* hydroxylated monoclinic HfO2(-111) with 2.3 terminal and 2.3 bridging OH/nm², reaction O-H* + SiMe3(NHSiMe3) → O-SiMe3* + SiMe3(NH2) (first ligand exchange), 1.31 nm² cell: rev-vdW-DF2//r2SCAN+rVV10 (remark: r2SCAN+rVV10 missed its lab check on barriers; a higher saddle may lie on the way; other bonds change too; the barrier may be largely the molecule's release from another site) transition-state energy (relative to the separated reactants) -0.16 eV, reverse barrier (from the adsorbed products) 1.69 eV, overall barrier (largest rise from any state to a later one, desorption included) 1.07 eV
* fluorine incorporated in place of oxygen in an amorphous oxide of In, Ga and Zn in the atomic ratio 2:1:3, at an O site originally bonded to Zn at 1.85 Å, Zn at 2.10 Å, In at 2.15 Å: HSE06 (relaxed in HSE06) (remark: a learned potential made the glass; not checked against measurements; one site in one model) Fermi level, counted upwards from the conduction band minimum, at which the ion takes two electrons and parts into a neutral O vacancy and a distant ion (charge +1) 0.73 eV
* gaseous ZnEt(SMe), name: ethyl(methanethiolato)zinc: G0W0@ωB97X-D3(BJ)//ωB97X-D3(BJ) (remark: not checked against measurements) binding energy of occupied level 14 (counted from the highest, with levels of like energy grouped) 23.8 eV, binding energy of occupied level 15 (counted from the highest, with levels of like energy grouped) 23.9 eV
* orthorhombic yttrium(III) fluoride in #62, P at an interstitial site (P_i): DD-RSH-CAM (remark: a lower state may be missing; a charge may not be stable; the carriers may be the host's own; the host's gap may be too wide; this method missed its lab check) transition level above valence band (-3/-4) 12.36 eV, transition level below conduction band (-3/-4) 1.16 eV, transition level above valence band (-4/-5) 12.54 eV, transition level below conduction band (-4/-5) 0.98 eV
* Cu2O(111) (clean surface), C atom (in CH3Al; bonded to 3 H and Al) of reacted AlMe3 (split into CH3Al (on O), CH3 (on O) and CH3CuO (with CuO from the slab, with no bond to the surface)), coverage 0.81 per nm²: r2SCAN+rVV10 (remark: another termination may be more stable; the surface is metastable, as it has a lower form; includes a rearrangement of the slab; other products may be lower) bond length C-H 1.09 Å, bond length C-Al 1.94 Å, height above the adsorbate-free surface's top heavy atom 2.7 Å
* tungsten silicide (WSi2) in #139, free-standing (110) nanofilm (thickness 2.95 nm), 13 atomic layers, 300 K, current along [1-10]: RPBE on rescaled r2SCAN geometries (remark: not checked against measurements) ballistic conductance per width 9.84 G₀/nm, ballistic conductance per cross-sectional area 0.256 ×10¹⁵ S/m², ratio to the bulk's ballistic conductance per area 1.92, ratio to the bulk's conductivity (at the same constant relaxation time) 0.983
* solid Hf(C12H24N3)2Cl2 (C12H24N3 has SMILES CC(C)N=C([N-]C(C)C)N1CCCCC1), molecular crystal, space group P-1, 2 formula units per primitive cell, hypothetical packing copied from the Ti analogue: r2SCAN+rVV10//rev-vdW-DF2 (remark: the same calculation in rev-vdW-DF2 missed its lab check on differences between like compounds) static sublimation energy (no vibrations) 186.0 kJ/mol, sublimation enthalpy at 298 K (estimated as the static energy minus 2RT) 181.1 kJ/mol
* alpha-gallia in #167, Zn replacing Ga (Zn_Ga), charge -1: PBEsol (partly with r2SCAN force constants) + T-matrix (remark: not checked against measurements; the defect's scattering is probably a little low; a charged defect's resonance can depend on the cell's size) lowest resonant phonon-scattering frequency (sharp or broad, from the scattering phase shifts) 3.9 THz
* amorphous indium gallium zinc oxide with an atomic ratio of In:Ga:Zn = 5:1:6, O atom (bonded to 3 In and 1 Ga; 2.99 Å from the defect) at interstitial H (charge -1; as a hydroxyl; nearest metals Zn at 2.6 Å, In at 2.7 Å, Ga at 2.8 Å, In at 2.9 Å and In at 2.9 Å): r2SCAN (remark: not checked against measurements; a learned potential made the glass; it may ionize in a larger cell; metals trap two of the electrons, and in HSE06 such forms are almost never as stable as charge +1; without the cell's charged background, about 0.2 eV higher per unit of positive charge; with the core hole its sign may differ) initial-state O 1s binding-energy shift (relative to its element's mean in the defect-free film) 0.42 eV, initial-state O 1s binding-energy shift (relative to the same atom without the defect) 0.07 eV
* zinc-blende ZnS in F-43m, P on S's site: DD-RSH-CAM (remark: this method missed its lab check on levels) zero phonon line (electron capture at charge 0) 2.66 eV, relaxation energy (electron capture at charge 0) 0.53 eV, mean phonon energy (electron capture at charge 0) 32 meV, lower bound on the Huang Rhys factor (electron capture at charge 0) 16.7, classical barrier to nonradiative capture (electron capture at charge 0) 2.12 eV, emission peak if radiative (electron capture at charge 0) 2.13 eV
* α-cristobalite SiO2(101) with 4.9 single silanols per nm², band of the O-H stretch of weakly hydrogen-bonded OH bonded to Si (the lower in wavenumber of 2 such; one mode per cell) at the reacting site before the step O-HfCl3* + O → O-HfOCl2* + Cl (earlier: HfCl4 binds at O-H and loses Cl as HCl), 1.6 nm² cell: PBEsol (remark: not checked against measurements; rough, from few k-points) infrared intensity (per cell, summed over both in-plane directions) 530 km/mol
* Ta(110) + 0.8 F nm⁻² (terrace), etch step *TaF + *F → TaF2(g) (the Ta is an adatom, and takes F from the terrace), 1.23 nm² cell: rev-vdW-DF2//r2SCAN+rVV10 (remark: not checked against measurements; its electronic state is in doubt) reaction energy (to the adsorbed products, before desorption) -0.46 eV
* adsorbate-free Cu (111) facet, surface Cu atom (bonded to 9 Cu, and to N of the adsorbate; 0.2 Å above the adsorbate-free surface's top heavy atom; one of 2 alike) beside intact adsorbed Sn(NMe2)4, coverage 0.67 per nm²: r2SCAN ΔSCF on r2SCAN+rVV10 geometries (remark: its lab check passed, but had no case like this; partly dissociated, with a bond stretched by over 18%; at best metastable, as a reacted form is lower) core-level Cu 2p3/2 binding energy (from the Fermi level, calibrated to one measured line) 932.49 eV, core-level Cu 2p3/2 binding-energy shift (relative to the substrate's own line) -0.32 eV, initial-state part of the Cu 2p3/2 shift (relative to the substrate's own line) -0.12 eV, final-state (screening) part of the Cu 2p3/2 shift (relative to the substrate's own line) -0.20 eV
* gas-phase dissociative ionization e⁻ + MnCp(CO)(PF3) → MnCp(CO) + PF3⁺ + 2 e⁻: B2GP-PLYP-D3(BJ)//ωB97X-D3(BJ) (remark: not checked against measurements; a ground state's spin is unsure; spin-contaminated) thermochemical threshold energy at 0 K 12.84 eV
* Ni2Al3 in #164, V_Al–F complex, the lowest of the inequivalent Al sites, F next to 2 Al, one Ni atom moved from its own site to a site of Al, including the vacancy's formation, F taken from F2 gas, removed Al referred to the pure element: r2SCAN (remark: not checked against measurements) solution energy (without zero-point energy) -0.15 eV, solution energy (with zero-point energy) -0.13 eV
* amorphous indium gallium zinc oxide with an atomic ratio of In:Ga:Zn = 2:3:1, O atom (bonded to 1 In and 2 Ga; 2.32 Å from the defect) at an O vacancy holding one H (charge -1; as H on metal; the missing O was bonded to 1 In, 2 Ga and 1 Zn; nearest metals Zn at 1.6 Å, Ga at 2.0 Å, Ga at 2.1 Å, In at 2.5 Å and Ga at 2.9 Å): LAK on r2SCAN geometries (remark: such values missed their lab check; a learned potential made the glass; it may ionize in a larger cell; metals trap two of the electrons, and in HSE06 such forms are almost never as stable as charge +1) quadrupole coupling C_Q of ¹⁷O 5.88 MHz
* gaseous OsO3F, name: fluorotrioxoosmium: G0W0@ωB97X-D3(BJ)//ωB97X-D3(BJ) (remark: not checked against measurements) binding energy of occupied level 13 (counted from the highest, with levels of like energy grouped) 17.8 eV, binding energy of occupied level 14 (counted from the highest, with levels of like energy grouped) 17.9 eV, binding energy of occupied level 15 (counted from the highest, with levels of like energy grouped) 29.6 eV, binding energy of occupied level 16 (counted from the highest, with levels of like energy grouped) 30.8 eV, binding energy of occupied level 17 (counted from the highest, with levels of like energy grouped) 37.1 eV
* amorphous In-Ga-Zn oxide (In:Ga:Zn = 1:1:4), O atom (bonded to 2 Ga and 1 Zn at 1.83 to 1.95 Å), defect-free, quenched sample 5: r2SCAN with semicore states (remark: such values missed their lab check; a learned potential made the glass; the sign means little, as η is near 1) quadrupole coupling C_Q of ¹⁷O -3.77 MHz
* orthorhombic Pca2₁ ZrO2, (011) film at -2% biaxial strain, uniform polarization reversal through the tetragonal structure: LDA (remark: not checked against measurements) switching barrier 31.3 meV per formula unit, spontaneous polarization (half the charge switched along c) 59.8 μC/cm²
* the aqueous cleavage of the Ti-O bond of Ti(OH)2F-OTi(OH)3 (a cluster model of TiO2) by F⁻, 3 further explicit waters, etchant at 1 mol/L, a path on which the metal first binds the new group: ωB97M-V/SMD//B3LYP-D4 (remark: this method missed its lab check; includes the metal's uptake of water; the metal may hold too few waters; forms with a further bridge, which can be much lower, were left out) electronic energy of the reactant complex relative to the separated reactants -99.9 kJ/mol, electronic energy of the second intermediate relative to the separated reactants (with the bond whole and a new group other than water on the metal) -123.2 kJ/mol
* Mo_Al at the CSL interface between NiAl(110) and wurtzite AlN(000-1) with N termination of the AlN, one solute atom per 0.93 nm², matched at 8:11 surface cells, rotated by 12.4°, AlN strained by 3.7% and -2.7%: r2SCAN (remark: not checked against measurements; an idealized interface, with no sites tried inside the AlN) segregation energy from a substitutional site in bulk NiAl (negative if bound) (most stable site) -0.52 eV
* hafnium zirconate (HfZrO4) in #7, F-Y pair (F_O–Y_Zr), polar orthorhombic phase, Hf and Zr in alternate (001) planes, charge -1, spin 1/2, on the O site with 1 Hf and 2 Zr at a mean 2.11 Å, about C1 symmetry, nucleus: F with 1 Zr at 2.19 Å, 1 Hf at 2.21 Å and 1 Y at 2.34 Å, part of the defect, 2.19 Å from the atom with the most spin: DD-PBE0 on HSE06 geometries (remark: this charge is never the stable one) isotropic ¹⁹F hyperfine coupling a -4.26 MHz, axial ¹⁹F hyperfine coupling b (A∥ = a + 2b) 9.43 MHz, net spin on the atom (in its Voronoi cell) 0.019 electrons
* alpha-aluminium oxide in #167, Rh replacing Al (Rh_Al), charge +2, spin 1, about C1 symmetry, nucleus: Al with 6 O at 1.81 to 2.03 Å, 2.88 Å from the atom with the most spin: PBEsol on HSE06 geometries quadrupole coupling eQVzz/h of ²⁷Al -3.02 MHz, net spin on the atom (in its Voronoi cell) 0.005 electrons
* C-type yttrium(III) oxide, Ca replacing Y (Ca_Y), charge 0, spin 1/2, on the Y site with 6 O at a mean 2.28 Å, about C1 symmetry, nucleus: O with 4 Y at 2.25 to 2.33 Å, 2.84 Å from the atom with the most spin: DD-PBE0 on HSE06 geometries (remark: a lower, rearranged state exists) isotropic ¹⁷O hyperfine coupling a -6.89 MHz, axial ¹⁷O hyperfine coupling b (A∥ = a + 2b) -9.35 MHz, net spin on the atom (in its Voronoi cell) 0.053 electrons
* CH3CH2CH3 adsorbed on the Ir(100) surface: r2SCAN+rVV10//rev-vdW-DF2 (remark: the same calculation in rev-vdW-DF2 missed its lab check) adsorption energy (negative if bound) -0.58 eV, formation energy (against CH4(g) and H2(g)) 0.93 eV
* c-elemental silicon, Au-H pair (Au_Si–H_i), in its lowest form at each charge: r2SCAN (remark: the spin is unsure) transition level above valence band (0/-1) 0.46 eV, pressure coefficient of the transition level's height above the valence band (0/-1) -8 meV/GPa, pressure coefficient of the transition level's depth below the conduction band (0/-1) -9 meV/GPa
* gas-phase ligand-exchange reaction Ti(CH3CH(CH3)O)4 + SiH2Cl2 → Ti(CH3CH(CH3)O)3Cl + SiH2ClOCH(CH3)2: r2SCAN-D4//ωB97X-D3(BJ) (remark: not checked against measurements) activation enthalpy at 298 K (from separated reactants, singlet path) -1.8 kJ/mol
* gaseous BCl2(iPr-amd), name: dichloro(N,N'-diisopropylacetamidinato)borane: binary-encounter-Bethe (BEB) theory on Hartree-Fock orbitals with an ωB97M-V threshold (remark: not checked against measurements) total electron-impact ionization cross section at 10 eV 0.265 Å², total electron-impact ionization cross section at 12 eV 0.892 Å², total electron-impact ionization cross section at 15 eV 3.37 Å², total electron-impact ionization cross section at 20 eV 10.0 Å², total electron-impact ionization cross section at 30 eV 20.2 Å², total electron-impact ionization cross section at 50 eV 29.1 Å²
* rutile (titanium(IV) oxide), Pd replacing Ti (Pd_Ti), net spin 0 μB at charge 0 and 1 μB at charge -1: HISS (remark: depends on the cell's size; such values missed their lab check) emission width at 0 K (electron capture at charge 0) 0.64 eV
* N replacing O near the interface of an amorphous Al2O3 layer on amorphous InGaZnO4, 0.2 Å into the amorphous InGaZnO4 from interface 1: r2SCAN (remark: one site in one model; a metastable level in HSE06; the glass itself may hold the carrier; includes a wider rearrangement of the stack; its depth differs with its charge; the same calculation in HSE06 missed its lab check) transition level above valence band of amorphous InGaZnO4 (+4/+3) 1.10 eV
* GaAl3P4 in #215, Li replacing Ga (Li_Ga), an ordered alloy: r2SCAN with HSE06 band edges + a polaron self-interaction correction (remark: not converged with the cell's size; may be too deep) transition level above valence band (-1/-2) 0.98 eV, transition level below conduction band (-1/-2) 1.33 eV
* amorphous indium zinc oxide with an atomic In:Zn ratio of 2:1, In atom (bonded to 6 O at 2.06 to 2.33 Å) (the higher in coupling of 2 such), defect-free, quenched sample 6: LAK on r2SCAN geometries (remark: such values missed their lab check, which had only other elements; a learned potential made the glass; the sign means little, as η is near 1) quadrupole coupling C_Q of ¹¹⁵In -168 MHz